Computed values

Sc2TaFe (Imm2) was studied in r2SCAN meta-GGA, where its density of states within about 0.2 eV of the Fermi energy equals 0.562 states/eV per atom, its avg. Fermi velocity v_F equals 3.526 10⁵ m/s, its Voigt–Reuss–Hill shear modulus equals 67.43 GPa, its isotropic Young's modulus in the Voigt–Reuss–Hill (VRH) scheme equals 167.8 GPa, its Voigt-Reuss-Hill Poisson ratio ν_VRH equals 0.244 and its polycrystalline P-wave velocity equals 5.155 km s⁻¹.
CsPbCO3H (P-6m2) was studied in DFT (PBEsol), where its electron effective mass equals 0.17 m₀.
Within rVV10, C2H9N4O4P (Cc, #9) (P = 3 GPa) (remark: doubtful) is found to have a hole effective mass m_h* harmonically averaged over directions of 4.109 m₀.
ordered Zr0.5Ti0.5Si0.75Ge0.25Te (Fmm2, #42) was studied in DFT (PBEsol), where its computed band gap equals 0.00 eV.
Within LAK, W2FeB2 (P4/mbm) (remark: doubtful) is found to have an E_f of -0.26 eV/atom.
Sn4LiPt3Sr2 (P-4m2, #115) was studied in PET-OMat-S (machine-learned potential) (remark: without LO-TO splitting), where its highest phonon wavenumber at q = 0 (without LO–TO splitting) equals 340 1/cm.
Within r2SCAN meta-GGA, Y2VAsO8 (I-4) is found to have an E_f of -2.99 eV/atom.
Within MS1, ReCo3 (P63/mmc) is found to have a net magnetization of 0.70 μ_B/atom.